Computed values

formula, space group, case, method, remark, result
cubic TiAuAl, "F-43m, no. 216", -, GW (G0W0 from r2SCAN), -, calculated band gap 0.91 eV
trigonal HfPtSSe3, "P3m1, no. 156", +3% isotropic strain within the (0001) plane, r2SCAN+D3(BJ), -, volume 23.6 Å³/atom
cubic Mg3HgTe4, "P-43m, no. 215", -, LDA, -, energy of formation -0.66 eV/atom
Al4Se5S, P1, -, SOGGA, -, energy of formation -0.77 eV/atom
tetragonal NbMoIr2Al4, "P-4m2, no. 115", -, r2SCAN+SOC, -, density of states within about 0.2 eV of the Fermi level 0.546 states/eV per atom
trigonal Ga2AlAs3, "P3m1, no. 156", +2.4% isotropic strain within the (0001) plane, GLLB-SC, -, calculated smallest direct gap 0.807 eV
monoclinic Sr3Tl2As4, "C2/m, no. 12", -, PET-OMAD-S (machine-learned potential), -, volume 28.0 Å³/atom
LiInSe2, I41/amd, -, MS2, doubtful: it includes the strain energy of another functional's geometry, energy of formation -0.83 eV/atom
tetragonal Ba3BeN2O, "P4/mmm, no. 123", -, HSE, -, lowest optical phonon at the zone centre (negative if imaginary) 44.82 cm⁻¹
rhombohedral Mg2Zn3O5, "R3m, no. 160", -, mBJ, -, hole mass (harmonic mean over directions) 1.422 m_e
tetragonal VAu, "P4/nmm, no. 129", 4 GPa, MACE-MPA-0 (machine-learned potential), -, lowest optical phonon at the zone centre (negative if imaginary) 87.07 cm⁻¹
Mo5RuPtAl, Pmm2, -, PET-OMat-S (machine-learned potential), -, shear modulus (Hill average) 90.99 GPa; Young's modulus (Hill average) 241.6 GPa; Poisson's ratio (Hill average) 0.328; longitudinal speed of sound in a polycrystal 5.706 km/s; transverse speed of sound in a polycrystal 2.890 km/s; elastic Debye temperature 388.5 K
D022 NbPd3, "I4/mmm, no. 139", "biaxially strained by -1.5% in the (110) plane, cell otherwise fixed", HSE, without LO-TO splitting, top optical phonon 234 cm-1
scheelite-type BaWO4, I41/a, +3.6% shear strain between [110] and [001], r²SCAN, -, lowest optical phonon at the zone centre (negative if imaginary) 61.26 cm⁻¹
trigonal SrPbCu2Sb2, "P-3m1, no. 164", -, MS2, doubtful: it includes the strain energy of another functional's geometry, energy of formation -0.31 eV/atom
Au2Ag2In, C2/m, -, GGA-PBEsol, -, "density of states within about 0.2 eV of the Fermi level 0.280 states/eV per atom; shear modulus (Hill average) 29.07 GPa; Young's modulus (Hill average) 81.01 GPa; Drude plasma energy (mean over directions) 8.051 eV; resistivity times mean free path, ρλ (mean over directions) 9.595 10⁻¹⁶ Ω m²; Poisson's ratio (Hill average) 0.393"